Crystal, Case, Functional, "Mo 3d5/2 BE (vs. E_F, one-point calibration to experiment) [eV]", Molybdenum 3d5/2 core-electron binding energy shift (ΔCEBE) from the same level in the substrate [eV]
"O-covered Mo(110) (0.50 ML, threefold sites, 2×1)", "surface Mo atom (bonded to O and 10 Mo, and to O of the adsorbate; 1.1 Å below the adsorbate-free surface's top heavy atom) beside intact adsorbed acetone, at a coverage of 0.89/nm²", PBEsol ΔSCF on r2SCAN+rVV10 geometries, 228.18, 0.28